Computed values

Calculations on Bi2CdSiN4 [I-42m] (pressurized to 10 GPa) with HSE06 hybrid DFT (remark: without LO-TO splitting) yield a highest phonon wavenumber at q = 0 (without LO–TO splitting) of 807 cm-1.

With SevenNet-0 (machine-learned potential), we obtain for AgLi2PSe3S [Cm] (remark: doubtful: it relaxed to a cell whose proportions differ from the given one's by over 8%) a formation energy from the elements of -0.59 eV atom⁻¹.

With r2SCAN meta-GGA, we obtain for AlAuTi [F-43m] a density of 8.082 g/cm3, an average nearest-neighbor distance of 2.627 Å, a cell parameter a of 6.068 Å and a mean distance d_avg of the 4 nearest atoms from the Ti site of 2.627 Å.

With HSE06 hybrid DFT, we obtain for HfPb2GeO8 [Cmm2] a calculated energy gap of 1.76 eV.

Calculations on Ta2CaSrBa2O9 [P-3m1] with r²SCAN+D3(BJ) yield a formation energy from the elements of -3.37 eV atom⁻¹.

With HISS, we obtain for YInSbAsO8 [I-4m2] a calculated minimum vertical band gap of 4.601 eV.

With r2SCAN meta-GGA, we obtain for InRh2Fe [R-3m] (+2% (0001) biaxial strain) (remark: not the ground state) an electronic density of states near the Fermi level (within about 0.4 eV) of 0.608 states/eV per atom, a maximum phonon frequency at Γ (simulation cell) of 211.8 cm-1, a maximum local spin moment of 3.574 μB, a ΔE vs. the undeformed cell of 12.14 meV atom⁻¹ and an average in-plane stress (tensile positive) of 6.354 GPa.

With DFT (PBEsol), we obtain for chalcopyrite AgAlSe2 [I-42d] (remark: doubtful: two programs disagree under PBEsol) a lattice thermal conductivity at room temperature, averaged over x, y and z of 0.996 W/mK, an in-plane (⊥ c) lattice thermal conductivity at room temperature of 1.048 W/mK and an isotopically pure lattice thermal conductivity κ_pure at room temperature, averaged over x, y and z of 1.000 W/mK.

Calculations on hexagonal boron nitride (+1% uniaxial deformation along [11-20], cell otherwise fixed) with DFT-LDA yield a ΔE vs. the undeformed cell of 2.389 meV atom⁻¹ and a uniaxial stress (+ tensile, − compressive) of 8.938 GPa.

With HSE06 hybrid DFT, we obtain for Sn2RhRuBa2 [P-4m2] a calculated energy gap of 0.00 eV.

With WC, we obtain for face-centered cubic gold (+1.5% uniaxial deformation along [111], cell otherwise fixed) an electronic density of states near the Fermi level (within about 0.2 eV) of 0.281 states/eV per atom, a mean Fermi velocity ⟨vF⟩ of 13.67 10⁵ m/s, a Drude plasma energy ħω_p averaged over directions of 8.956 eV, a Drude ħω_p (ab-plane component) of 8.976 eV, a c-axis Drude plasma frequency of 8.915 eV and a directionally averaged resistivity–mean free path product of 8.521 10⁻¹⁶ Ω m². As measured, unstrained Au (Fm-3m) has a plasma energy of 8.9 eV (Drude fit with constant interband permittivity), a plasma energy of 9 eV (Drude, interband term separate) and a plasma energy of 9.02 eV (Drude fit to measurements, epsilon infinity taken as 1).

Calculations on Au2SiTe3 [Cmc21] with LDA+SOC yield a calculated minimum vertical band gap of 1.096 eV.